| compound | space group | experiment | method | remark | result |
|---|---|---|---|---|---|
| Li6AsS5I | Cc | - | r2SCAN | signs depend on the cell's orientation | piezo coefficient d11 -3.7 pC/N; piezo coefficient d12 6.4 pC/N; piezo coefficient d13 -1.6 pC/N; piezo coefficient d15 -9.9 pC/N; piezo coefficient d24 -8.4 pC/N; piezo coefficient d26 13.1 pC/N |
| rhombohedral LN | R3c, rhombohedral | piezoelectric coefficient d15 = 69 pC/N (single crystal), piezoelectric coefficient d31 = -1 pC/N (trigonal, 298 K), piezoelectric coefficient d33 = 6 pC/N (trigonal, 298 K) | r2SCAN | signs depend on the cell's orientation | piezo coefficient d15 71.9 pC/N; piezo coefficient d22 22.7 pC/N; piezo coefficient d31 -0.3 pC/N; piezo coefficient d33 7.3 pC/N |
| O20V5W3 | P1, triclinic | - | r2SCAN+U and HSE06 | signs depend on the cell's orientation | piezo coefficient d31 -3.8 pC/N; piezo coefficient d32 0.6 pC/N; piezo coefficient d33 3.1 pC/N; piezo coefficient d34 -1.2 pC/N; piezo coefficient d35 -0.2 pC/N; piezo coefficient d36 0.4 pC/N |
| CdCu2GeS3Te | Cm, monoclinic | - | r2SCAN | signs depend on the cell's orientation | piezo coefficient d11 0.7 pC/N; piezo coefficient d12 0.3 pC/N; piezo coefficient d13 -1.5 pC/N; piezo coefficient d15 5.4 pC/N; piezo coefficient d24 -3.6 pC/N; piezo coefficient d26 -2.0 pC/N |
| ordered Hg0.5Cd0.5Te | Cm, monoclinic | - | r2SCAN+rVV10 and r2SCAN | signs depend on the cell's orientation | piezo coefficient d31 3.3 pC/N; piezo coefficient d32 -1.8 pC/N; piezo coefficient d33 -2.4 pC/N; piezo coefficient d35 -2.0 pC/N |
| Lu5O24Y11 | P1, triclinic | - | r2SCAN | signs depend on the cell's orientation | piezo coefficient d31 0.0 pC/N; piezo coefficient d32 0.0 pC/N; piezo coefficient d33 0.0 pC/N; piezo coefficient d34 -0.2 pC/N; piezo coefficient d35 0.0 pC/N; piezo coefficient d36 0.0 pC/N |
| In4P6N12S | Cm | - | r2SCAN | signs depend on the cell's orientation | piezo coefficient d11 -14.4 pC/N; piezo coefficient d12 -0.9 pC/N; piezo coefficient d13 -1.4 pC/N; piezo coefficient d15 -3.3 pC/N; piezo coefficient d24 -10.5 pC/N; piezo coefficient d26 -5.6 pC/N |
| TiOF2 | C2221 | - | r2SCAN+rVV10 and r2SCAN | signs depend on the cell's orientation | piezo coefficient d14 6.1 pC/N; piezo coefficient d25 7.4 pC/N; piezo coefficient d36 -23.8 pC/N |
| Cl2H12Sr7 | P-6, hexagonal | - | r2SCAN | signs depend on the cell's orientation | piezo coefficient d11 1.8 pC/N; piezo coefficient d22 1.1 pC/N |
| KMgO9P3 | P-6c2, hexagonal | - | r2SCAN | signs depend on the cell's orientation | piezo coefficient d22 0.6 pC/N |
| Bi3TiSbO9 | P21 | - | r2SCAN | signs depend on the cell's orientation | piezo coefficient d14 -9.8 pC/N; piezo coefficient d16 22.7 pC/N; piezo coefficient d21 12.3 pC/N; piezo coefficient d22 24.1 pC/N; piezo coefficient d23 5.4 pC/N; piezo coefficient d25 -8.2 pC/N |
| CuAu-ordered copper aluminium diselenide | P-4m2, tetragonal | - | r2SCAN+rVV10 and r2SCAN | signs depend on the cell's orientation | piezo coefficient d15 2.1 pC/N; piezo coefficient d31 0.3 pC/N |